r2SCAN run on added fluorine atom in amorphous Ti42C17N41, averaged over supercells, rate-determining saddle of the easiest path percolating through the periodic cell (remark: a learned potential made the glass) finished: r_min from F to the host = 2.00 Å, number of nearest neighbors of F = 3